Formula; Space group; Case; Method; Defect formation energy [eV]
rubidium tetracyanoborate; I41/a, no. 88; neutral Rb-site vacancy (VRb), 40-atom cell, μi = μi(pure element); r2SCAN meta-GGA; 7.7
Al2 In1 N6 Sc3; Cm, no. 8; neutral Al on the Sc site (AlSc) (site 3 of 3), 36-atom cell, μi = μi(pure element); r2SCAN meta-GGA; 2.0
Nb15 Ru1; Pm-3m, no. 221; neutral Nb-site vacancy (VNb) (site 1 of 4), Nb-rich limit, 32-atom supercell; PET-OMAD-S (machine-learned potential); 2.7
CsZn4P2As; P4/mmm; neutral P vacancy, 32-atom cell, from the pure elements; PET-OMat-S (machine-learned potential); 1.8